Computed values

Compound  Functional  d(C–H) at the transition state for the bond being cleaved [Å]  dTS(H-O), forming bond [Å]  Magnitude of the TS imaginary frequency with the slab atoms held fixed [1/cm]  net Bader charge of the adsorbate at the transition state [e]  Zero-point energy correction to the forward activation energy [eV]
cyclo[C(CC)CCC(CH₂)CHCH](ads) + O(ads) → cyclo[C(CC)CCC(CH)CHCH](ads) + OH(ads) on Ru(101̄5)  rev-vdW-DF2  1.45  1.20  1408  -2.37  -0.17